formula & space group & system & functional & result \\
\hline
Sc$_{3}$MnCu$_{2}$Pb$_{3}$ & Amm2 & - & DFT (r2SCAN) & near-Fermi-level density of states (DOS, window half-width ≈ 0.4 eV) 0.446 states/eV per atom; spin polarization P close to the Fermi level -45.25 %; maximum atom-resolved spin moment 3.808 Bohr magnetons \\
PtNi$_{3}$Ge$_{2}$ & P4mm & - & DFT (r2SCAN) & lattice constant a 3.575 Å; c-axis lattice parameter 6.073 Å \\
TiNbSi(10$\bar{1}$0) surface & P$\bar{6}$2m & 11.7 Å film & DFT (PBEsol) & surface energy per unit area 2.71 J m-2 \\
Sr$_{2}$LaAg$_{6}$ & - & film with its surfaces parallel to the (10$\bar{1}$0) planes, about 14 Å thick ({11-20} on the underlying hexagonal axes), with Au for the outermost Ag & hybrid DFT (HSE06) & vacuum work function 3.26 eV \\